First-principles data

the V_N + 2H defect close to the interface of Si₃N₄ on the polar faces of GaN (5.1 Å deep in a-Si₃N₄ on Ga-face GaN (0001), interface 1) was studied in TASK (remark: one site in one model; shallow levels aren't counted; the passivant doesn't stay bonded at the defect; includes a wider rearrangement of the stack), where its most stable defect charge state with the Fermi energy at the valence-band maximum of GaN equals 3 e and its equilibrium charge state with EF at the conduction band edge of GaN equals 1 e.